At the rev-vdW-DF2 level, the Mo(CH₃C(CH₂)(CH₃)N) moiety bound to the (321) face of elemental molybdenum shows a shortest Mo-Mo bond length at the adsorbate/surface interface of 2.46 Å, a smallest bond length between C of the adsorbate and Mo of the surface of 2.45 Å, a smallest bond length between H of the adsorbate and Mo of the surface of 2.06 Å, a smallest bond length between N of the adsorbate and Mo of the surface of 2.05 Å, an intra-adsorbate Mo–C bond length of 2.20 Å and an intra-adsorbate C–H bond length of 1.16 Å.